{"formula": "PtTaNbTe6", "sg": "Cm", "case": "biaxially strained by +1.5% in the (001) plane", "xc": "r²SCAN+rVV10", "maximum distance from Te to its first-shell neighbors [angstrom]": 2.948, "(001) out-of-plane strain [%]": -0.463}
{"formula": "Cu2HfTe3", "sg": "C2/m", "case": "-3.6% strain applied along the [100] axis", "xc": "HSE06", "maximum distance from Te to its first-shell neighbors [angstrom]": 3.043, "mean lateral strain ε_lat [%]": 0.759}